Computed values

According to r²SCAN, Ni-site Ru at the (111) twin boundary in NiSi (MnP structure type) (one solute atom per 1.14 nm²) (remark: not checked against measurements; the cut leaves faces that lie above the crystal's plain ones) has a Rice-Wang change in the work of separation per solute atom (negative if embrittling) (solute at its most stable site on either fracture surface) of 0.23 eV, a change in the work of separation per area (solute at its most stable site on either fracture surface) of 0.03 J/m² and a free-surface segregation energy from a substitutional site in bulk NiSi (negative if bound) (solute at its most stable site on either fracture surface) of -0.09 eV. According to r²SCAN, tantalum at the coherent heterophase boundary joining the (111) plane of rhodium to the (0001) plane of ruthenium (one solute atom per 0.75 nm², matched at 1:1 surface cells, rotated by 0°, Ru strained by -0.6% and -0.6%) (remark: this method missed its lab check; an idealized interface, with no sites tried inside the Ru; the host has moments that may be an artifact; the conductor would break within itself first) has a Rice-Wang change in the work of separation per solute atom (negative if embrittling) (solute on the Ru fracture surface) of 2.57 eV and a change in the work of separation per area (solute on the Ru fracture surface) of 0.55 J/m². At the GGA-PBEsol level, Pt at the Σ3 (111)[1-10] symmetric tilt grain boundary of bcc Mo (one solute atom per 0.69 nm²) (remark: only its sign in r2SCAN was checked against measurements) shows a Rice-Wang change in the work of separation per solute atom (negative if embrittling) (solute at its most stable site on either fracture surface) of 0.11 eV. At the GGA-PBEsol level, O at the Σ5 (210)[001] symmetric tilt grain boundary in fcc Au (one solute atom per 0.76 nm²) (remark: only its sign in r2SCAN was checked against measurements) shows a Rice-Wang change in the work of separation per solute atom (negative if embrittling) (solute left where the cleavage finds it) of -1.01 eV. At the RPBE level, Mn substituting for Si at the Σ9 (221)[1-10] symmetric tilt grain boundary in fluorite CoSi2 (one solute atom per 1.27 nm²) (remark: not checked against measurements) shows a Rice-Wang change in the work of separation per solute atom (negative if embrittling) (solute at its most stable site on either fracture surface) of 0.22 eV. At the RPBE level, the S_Ir substitutional defect at the coincidence interface between IrAl(110) and O-terminated SiO<sub>2</sub>(0001) (α-quartz) (one solute atom per 1.27 nm², matched at 10:6 surface cells, rotated by 0°, SiO2 strained by 1.4% and -0.6%) (remark: the same calculation in r2SCAN missed its lab check; an idealized interface, with no sites tried inside the SiO2; the partner has distorted; the fracture surfaces are metastable; the conductor would break within itself first; the bare oxygen-rich face may have a lower form) shows a Rice-Wang change in the work of separation per solute atom (negative if embrittling) (solute on the IrAl fracture surface) of -1.80 eV. At the GGA-PBEsol level, In segregant at the O-terminated Mo(110)/SiO<sub>2</sub>(0001) coincidence interface (SiO<sub>2</sub> as α-quartz) (one solute atom per 1.19 nm², matched at 17:6 surface cells, rotated by 4.7°, SiO2 strained by -0.9% and -4.3%) (remark: the same calculation in r2SCAN missed its lab check; an idealized interface, with no sites tried inside the SiO2; the partner has distorted; the conductor would break within itself first; the fracture surfaces are metastable; the bare oxygen-rich face may have a lower form) shows a Rice-Wang change in the work of separation per solute atom (negative if embrittling) (solute on the Mo fracture surface) of -2.74 eV. According to rev-vdW-DF2, interfacial Ta in the Cu(111)/two-layer graphene coincidence supercell (one solute atom per 0.66 nm², matched at 12:13 surface cells, rotated by 16.1°, graphene strained by -1.5% and -1.5%) (remark: the same calculation in r2SCAN missed its lab check; an idealized interface, with no sites tried inside the graphene) has a Rice-Wang change in the work of separation per solute atom (negative if embrittling) (solute on the graphene fracture surface) of 5.45 eV. According to r²SCAN, W at the Rh(111)/β-Si<sub>3</sub>N<sub>4</sub>(0001) coincidence interface (one solute atom per 1.56 nm², matched at 25:3 surface cells, rotated by 30°, Si3N4 strained by 2% and 2%) (remark: this method missed its lab check; an idealized interface, with no sites tried inside the Si3N4; the host has moments that may be an artifact; the fracture surfaces are metastable; includes a transfer of charge that parted faces wouldn't have) has a Rice-Wang change in the work of separation per solute atom (negative if embrittling) (solute on the Si3N4 fracture surface) of 3.06 eV and a change in the work of separation per area (solute on the Si3N4 fracture surface) of 0.31 J/m². At the r²SCAN level, a Mn_Si substitutional defect at the Σ5 (310)[001] symmetric tilt GB in NiSi<sub>2</sub> (fluorite) (one solute atom per 0.92 nm²) (remark: not checked against measurements; may depend strongly on the coverage; the fracture surfaces are metastable; the cut leaves faces that lie above the crystal's plain ones) shows a Rice-Wang change in the work of separation per solute atom (negative if embrittling) (solute at its most stable site on either fracture surface) of 0.17 eV, a change in the work of separation per area (solute at its most stable site on either fracture surface) of 0.03 J/m² and a free-surface segregation energy from a substitutional site in bulk NiSi2 (negative if bound) (solute at its most stable site on either fracture surface) of 0.20 eV. According to r²SCAN, interstitial H at the coincidence interface of Si-terminated NiSi2(111) with N-terminated TiN(111) (one solute atom per 0.88 nm², matched at 7:12 surface cells, rotated by 10.9°, TiN strained by -2.8% and -2.8%) (remark: this method missed its lab check; an idealized interface, with no sites tried inside the TiN; the conductor would break within itself first; the fracture surfaces are metastable) has a Rice-Wang change in the work of separation per solute atom (negative if embrittling) (solute on the NiSi2 fracture surface) of -0.85 eV and a change in the work of separation per area (solute on the NiSi2 fracture surface) of -0.15 J/m². According to r²SCAN, Mo at the Cu Σ3 (112)[1-10] symmetric tilt GB (fcc) (one solute atom per 0.63 nm²) (remark: only its sign was checked against measurements) has a Rice-Wang change in the work of separation per solute atom (negative if embrittling) (solute left where the cleavage finds it) of 0.47 eV and a change in the work of separation per area (solute left where the cleavage finds it) of 0.12 J/m². According to GGA-PBEsol, Cu at the coincidence-site interface formed by Mo(110) and wurtzite-type AlN(000-1) with N termination (one solute atom per 0.84 nm², matched at 6:5 surface cells, rotated by 19.5°, AlN strained by 1.4% and -0.6%) (remark: the same calculation in r2SCAN missed its lab check; an idealized interface, with no sites tried inside the AlN; includes a transfer of charge that parted faces wouldn't have) has a Rice-Wang change in the work of separation per solute atom (negative if embrittling) (solute on the AlN fracture surface) of -0.79 eV. According to GGA-PBEsol, the Ir(111)/Si-terminated 3C-SiC(111) coincidence interface containing Ni (one solute atom per 0.77 nm², matched at 4:3 surface cells, rotated by 30°, SiC strained by 1.9% and 1.9%) (remark: the same calculation in r2SCAN missed its lab check; an idealized interface, with no sites tried inside the SiC; the conductor would break within itself first; includes a transfer of charge that parted faces wouldn't have) has a Rice-Wang change in the work of separation per solute atom (negative if embrittling) (solute on the SiC fracture surface) of 0.29 eV. At the RPBE level, Ta on Si sites at the (211) twin boundary in C11b MoSi<sub>2</sub> (one solute atom per 0.85 nm²) (remark: not checked against measurements) shows a Rice-Wang change in the work of separation per solute atom (negative if embrittling) (solute at its most stable site on either fracture surface) of 0.69 eV. At the RPBE level, Hf at the (11-21)[1-100] symmetric tilt grain boundary of hcp Ru (one solute atom per 0.84 nm²) (remark: only its sign in r2SCAN was checked against measurements) shows a Rice-Wang change in the work of separation per solute atom (negative if embrittling) (solute at its most stable site on either fracture surface) of -0.84 eV. At the r²SCAN level, the Cu(111)/Si-terminated 3C-SiC(111) coincidence interface containing Hf (one solute atom per 0.72 nm², matched at 13:9 surface cells, rotated by 13.9°, SiC strained by -1.4% and -1.4%) (remark: this method missed its lab check; an idealized interface, with no sites tried inside the SiC; the conductor would break within itself first) shows a Rice-Wang change in the work of separation per solute atom (negative if embrittling) (solute on the Cu fracture surface) of 0.69 eV and a change in the work of separation per area (solute on the Cu fracture surface) of 0.15 J/m². According to r²SCAN, S at the coincidence interface of Ru(0001) with N-terminated wurtzite AlN(000-1) (one solute atom per 0.76 nm², matched at 4:3 surface cells, rotated by 30°, AlN strained by 0.5% and 0.5%) (remark: this method missed its lab check; an idealized interface, with no sites tried inside the AlN; includes a transfer of charge that parted faces wouldn't have) has a Rice-Wang change in the work of separation per solute atom (negative if embrittling) (solute on the AlN fracture surface) of -0.56 eV and a change in the work of separation per area (solute on the AlN fracture surface) of -0.12 J/m². According to r²SCAN, Be solute at the Cu(111)∥bcc-Ta(110) CSL interface (one solute atom per 0.78 nm², matched at 14:10 surface cells, rotated by 10.2°, Ta strained by 3.1% and -2.7%) (remark: this method missed its lab check; an idealized interface, with no sites tried inside the Ta; the conductor would break within itself first) has a Rice-Wang change in the work of separation per solute atom (negative if embrittling) (solute on the Cu fracture surface) of 0.29 eV and a change in the work of separation per area (solute on the Cu fracture surface) of 0.06 J/m². According to RPBE, magnesium atom replacing aluminum at the Σ3 [1-10](111) symmetric tilt grain boundary in RhAl of CsCl type (one solute atom per 0.61 nm²) (remark: not checked against measurements; the fracture surfaces are metastable) has a Rice-Wang change in the work of separation per solute atom (negative if embrittling) (solute at its most stable site on either fracture surface) of -0.48 eV. According to GGA-PBEsol, Mn at the Mo(110)/TaN(0001) coincidence interface with N-terminated WC-type TaN (one solute atom per 1.05 nm², matched at 15:14 surface cells, rotated by 0.4°, TaN strained by 1.4% and -0.7%) (remark: the same calculation in r2SCAN missed its lab check; an idealized interface, with no sites tried inside the TaN; the fracture surfaces are metastable) has a Rice-Wang change in the work of separation per solute atom (negative if embrittling) (solute on the Mo fracture surface) of -0.55 eV. At the r²SCAN level, Co solute at the Ir(111)∥bcc-Ta(110) CSL interface (one solute atom per 0.77 nm², matched at 6:5 surface cells, rotated by 19.5°, Ta strained by 0.8% and -1.3%) (remark: this method missed its lab check; an idealized interface, with no sites tried inside the Ta; the conductor would break within itself first) shows a Rice-Wang change in the work of separation per solute atom (negative if embrittling) (solute on the Ta fracture surface) of 0.20 eV and a change in the work of separation per area (solute on the Ta fracture surface) of 0.04 J/m². At the r²SCAN level, titanium on W sites in the tetragonal WSi<sub>2</sub>(110) / Ta-terminated WC-type TaN(0001) coincidence interface (one solute atom per 0.71 nm², matched at 4:9 surface cells, rotated by 0.2°, TaN strained by 3.1% and 2.3%) (remark: this method missed its lab check; an idealized interface, with no sites tried inside the TaN; the host has moments that may be an artifact; the conductor would break within itself first) shows a Rice-Wang change in the work of separation per solute atom (negative if embrittling) (solute on the WSi2 fracture surface) of -0.47 eV and a change in the work of separation per area (solute on the WSi2 fracture surface) of -0.11 J/m². At the r²SCAN level, Ag at the Rh(111)/TaN(0001) coincidence interface with Ta-terminated WC-type TaN (one solute atom per 1.00 nm², matched at 16:13 surface cells, rotated by 13.9°, TaN strained by 1.5% and 1.5%) (remark: this method missed its lab check; an idealized interface, with no sites tried inside the TaN; the host has moments that may be an artifact; the conductor would break within itself first) shows a Rice-Wang change in the work of separation per solute atom (negative if embrittling) (solute on the Rh fracture surface) of -0.77 eV and a change in the work of separation per area (solute on the Rh fracture surface) of -0.12 J/m². According to GGA-PBEsol, interstitial O at the coincidence interface of C54 TiSi2(001) with Ta-terminated WC-type TaN(0001) (one solute atom per 1.38 nm², matched at 7:19 surface cells, rotated by 4.2°, TaN strained by -1.2% and -1.8%, with a the shortest axis and c the longest) (remark: the same calculation in r2SCAN missed its lab check; an idealized interface, with no sites tried inside the TaN; may depend strongly on the coverage; the conductor would break within itself first) has a Rice-Wang change in the work of separation per solute atom (negative if embrittling) (solute on the TiSi2 fracture surface) of -0.36 eV. According to GGA-PBEsol, As substituting for Si at the metastable form of the coincidence interface of Si-terminated NiSi2(111) with O-terminated α-quartz SiO2(0001) (one solute atom per 0.88 nm², matched at 7:4 surface cells, rotated by 19.1°, SiO2 strained by 2.4% and 2.4%) (remark: the same calculation in r2SCAN missed its lab check; an idealized interface, with no sites tried inside the SiO2; the partner has distorted; the clean interface may be only metastable; the fracture surfaces are metastable; the conductor would break within itself first; the bare oxygen-rich face may have a lower form) has a Rice-Wang change in the work of separation per solute atom (negative if embrittling) (solute on the NiSi2 fracture surface) of -0.55 eV. At the RPBE+D4 level, interfacial W replacing Ni in the CSL-matched interface of NiAl(110) with a two-layer graphene stack (one solute atom per 1.04 nm², matched at 9:20 surface cells, rotated by 30°, graphene strained by 0.8% and -1.2%) (remark: the same calculation in r2SCAN missed its lab check; an idealized interface, with no sites tried inside the graphene) shows a Rice-Wang change in the work of separation per solute atom (negative if embrittling) (solute on the NiAl fracture surface) of 0.17 eV. According to r²SCAN, Ru on the Ni site at the coincidence interface between NiAl(110) and Ta-terminated TaN(0001) in the WC structure (one solute atom per 1.51 nm², matched at 13:20 surface cells, rotated by 16.1°, TaN strained by 1.5% and -0.6%) (remark: this method missed its lab check; an idealized interface, with no sites tried inside the TaN; the host has moments that may be an artifact; the conductor would break within itself first) has a Rice-Wang change in the work of separation per solute atom (negative if embrittling) (solute on the NiAl fracture surface) of 0.21 eV and a change in the work of separation per area (solute on the NiAl fracture surface) of 0.02 J/m². At the r²SCAN level, Ti at the Σ3 (112)[1-10] symmetric tilt grain boundary in fcc Rh (one solute atom per 0.71 nm²) (remark: only its sign was checked against measurements) shows a Rice-Wang change in the work of separation per solute atom (negative if embrittling) (solute at its most stable site on either fracture surface) of -0.21 eV and a change in the work of separation per area (solute at its most stable site on either fracture surface) of -0.05 J/m². At the r2SCAN+rVV10 level, As substituting for Si at the coincidence interface of tetragonal MoSi<sub>2</sub>(110) with bilayer graphene (one solute atom per 0.71 nm², matched at 4:13 surface cells, rotated by 13.9°, graphene strained by 2.1% and 1.8%) (remark: the same calculation in r2SCAN missed its lab check; an idealized interface, with no sites tried inside the graphene) shows a Rice-Wang change in the work of separation per solute atom (negative if embrittling) (solute on the MoSi2 fracture surface) of 0.00 eV and a change in the work of separation per area (solute on the MoSi2 fracture surface) of 0.00 J/m². According to RPBE, fcc Ir Σ9 (114)[1-10] symmetrical tilt grain boundary with Mg impurity (one solute atom per 1.25 nm²) (remark: only its sign in r2SCAN was checked against measurements; the parted cell's thin grains changed as it relaxed) has a Rice-Wang change in the work of separation per solute atom (negative if embrittling) (solute at its most stable site on either fracture surface) of -0.50 eV. According to HSE, Si substituting for Hf at the (100) twin boundary in monoclinic HfO<sub>2</sub> (charge 0, one solute atom per 1.10 nm²) (remark: not checked against measurements) has a Rice-Wang change in the work of separation per solute atom (negative if embrittling) (solute at its most stable site on either fracture surface) of -1.49 eV.